Calculations on the (101) surface of Fe2Ir3Zn in P4/mmm (5.2 Å film) with PBEsol+DMFT yield a largest paramagnetic-state d-shell local moment at long times of 2.593 Bohr magnetons and a largest equal-time local magnetic moment of any d shell of 2.813 Bohr magnetons.
Calculations on AlGaSrSe4(101) surface in P4/nbm (12.0 Å film) with DFT-HSE06 yield an average nearest-neighbor distance of 2.465 Å, a separation of the film's two opposite outermost atomic planes of 11.49 Å and a minimum nearest-neighbour distance of 2.233 Å.
With DFT-r2SCAN, we obtain for Zn4AuP7 in P1 (middle pair) (remark: doubtful: the reference from which the result counts may be unsound) a pair interaction energy E_int (negative values indicate attraction) of -0.455 eV.
Calculations on the (10-10) surface of BaPt3 in R-3m (5.2 Å film) with DFT-r2SCAN yield a theoretical band gap E_g of 0.00 eV.
With DFT-PBEsol, we obtain for the Sn(S)⁰ defect (next to 1 Pb and 5 Sn) in Sn4PbS5 in I4 (30-atom cell, from the pure elements) an E_f of 2.00 eV.
With DFT-r2SCAN, we obtain for Co2Ru3(10-10) surface in P-3m1 (6.8 Å film) (remark: doubtful: it includes the strain energy of another functional's geometry) a surface energy of 2.55 J m-2.
With DFT-PBEsol, we obtain for scheelite VScO4(001) surface (5.3 Å film) an ionization potential of 7.83 eV.
With r2SCAN+SOC, we obtain for the (0001) surface of AgCu8 in R-3 (6.3 Å film) (remark: doubtful: it includes the strain energy of another functional's geometry) a surface energy of 1.60 J m-2.
With DFT-r2SCAN, we obtain for the Va(P)⁰ defect in MgCaP in I4/mmm (30-atom cell) a mean outward displacement of first-shell atoms from the defect site of 0.049 Å and a maximum host-atom displacement of 0.069 Å.
Calculations on a slab cut parallel to the (100) plane of ZnPt2SrGe (about 9 Å thick (on the ordered crystal's own axes), with Ni for the outermost Pt) with DFT-PBEsol yield an average nearest-neighbor distance of 2.539 Å, a vertical height h between the lowest and highest atoms of 6.324 Å and a distance from a substituted site to the nearest host atom in the film of 2.289 Å.
With DFT-HSE06, we obtain for MoW2Nb2Ta(100) surface in Cmmm (9.6 Å film) a theoretical band gap E_g of 0.00 eV.
With SevenNet-l3i5 (machine-learned potential), we obtain for PdSc3O(100) surface in I4/mcm (9.0 Å film) a surface energy of 0.89 J m-2.
Calculations on the Va(S)⁰ defect (site 6 of 8) in SnTi2HfS8 in P3m1 (36-atom cell) with rVV10 yield a theoretical HOMO-LUMO energy gap ΔE_HL of 0.000 eV and a theoretical widest band gap in the vicinity of the Fermi level of 0.262 eV.
Calculations on the Sn(Si) defect in PtMgSi in Pnma (1 in 16) with DFT-r2SCAN yield an average DOS within approximately ±0.4 eV of the Fermi level of 0.282 states/eV per atom.
With DFT-PBEsol, we obtain for the Si(As) defect (site 1 of 2) in CaAsSe3 in P1 (1 in 6) a substitutional energy of 0.40 eV.
With DFT-r2SCAN, we obtain for the Va(Ir)⁰ defect in Cu7Ir in P4/mmm (32-atom cell) an average DOS within approximately ±0.4 eV of the Fermi level of 0.472 states/eV per atom.